{"formula": "OH-terminated α-cristobalite SiO₂(101) with 4.9 single Si-OH groups per nm²", "case": "band of the Si-O stretch of OH bonded to Si (mixed with the motion of the slab's own bonds; the higher in wavenumber of 2 such; one mode per cell) at the reacting site after the step O-HfCl3* + H2O2 → O-HfCl2(OOH)* + HCl (earlier: HfCl4 binds at O-H and loses Cl as HCl), slab model with a cell area of 1.6 nm²", "xc": "rev-vdW-DF2", "remark": "the product may have lower forms", "d_avg of the bonds involved in the stretching mode [Å]": 1.625}